Calculated properties

1. Pt5Cu in Cmmm: HSE06 density of states within about 0.2 eV of the Fermi level 0.585 states/eV per atom